Computed values

Calculations on a GaZn2CaSi(100) slab [I-4m2] (8.0 Å film) with mBEEF (remark: doubtful: it includes the strain energy of another functional's geometry) yield a specific surface energy of 0.8 J m-2.
Calculations on the point defect N_S in PtS [P42/mmc] (under +1.5% of biaxial strain in the (001) plane, 1 in 16) with vdW-DF-C09 (remark: doubtful: it includes the strain energy of another functional's geometry) yield a substitution energy of 2.7 eV.